Calculated properties

When TiVO4 (space group Cmmm, orthorhombic) (1/1 SL) is calculated with PBEsol, the volume is 10.0 Å³/atom.
We ran WC on CoCuAs2P2 (space group P-1, triclinic) (2/2 SL) and found that its density of states within about 0.4 eV of the Fermi level is 0.323 states/eV per atom.
When BaPbSn2O6 (space group P4/mmm, tetragonal) is calculated with vdW-DF-cx (remark: doubtful: it includes the strain energy of another functional's geometry), the formation energy is -1.90 eV/atom.
We ran PBE+D3(BJ) on an ultrathin sheet of In2GaSe4 (bilayer, 180° twist, Se on top of Se) and found that its density of states within about 0.2 eV of the Fermi level is 0.439 states/eV per atom and its binding energy of the two layers is 0.189 J/m².
We ran r2SCAN+D4 on In4N2SbAs (space group Pmm2) (1 + 1 superlattice) (remark: doubtful: it includes the strain energy of another functional's geometry) and found that its formation energy is 0.06 eV/atom.
We ran PET-OMat-S (machine-learned potential) on Nb4CN2 (space group I-4m2) and found that its bulk modulus is 249 GPa.
When an ultrathin sheet of GeSb2Se4 is calculated with HSEsol, the calculated smallest direct gap is 0.577 eV.
When an ultrathin sheet of MoSeTe (bilayer, one layer rotated by 180°, Se directly above Te) is calculated with PBE+D3(BJ) (remark: doubtful), the ionization energy is 4.16 eV.
We ran SevenNet-0 (machine-learned potential) on HgZnSeTe (space group P3m1, trigonal) and found that its volume is 30.2 Å³/atom.
We ran PBE on CuGaSeS (space group I212121, orthorhombic) (1/1 SL) and found that its hole mass (harmonic mean over directions) is 0.169 m_e.
When Co2AgPd (space group P-6m2) (1 + 1 superlattice) is calculated with PET-OMat-S (machine-learned potential), the formation energy is 0.27 eV/atom.
When an ultrathin sheet of InGaS2 (bilayer, 0° twist, S at the hollow site) is calculated with PBE+D3 (remark: doubtful), the ionization energy is 5.71 eV.